the nitrogen-on-oxygen substitutional defect in InGaZnO4 (amorphous) (averaged over sites) was studied in HSE06 (remark: a learned potential made the glass; not checked against measurements, and a related check on crystals missed), where its energy of the oxygen vacancy filling reaction with half a molecule of N2 (defect charge 0 unfilled and -1 filled, Fermi level at the conduction band minimum, negative if favoured) equals 0.28 eV and its energy of the oxygen vacancy filling reaction with half a molecule of N2 (defect charge +2 unfilled and -1 filled, Fermi level at the conduction band minimum, negative if favoured) equals 0.17 eV.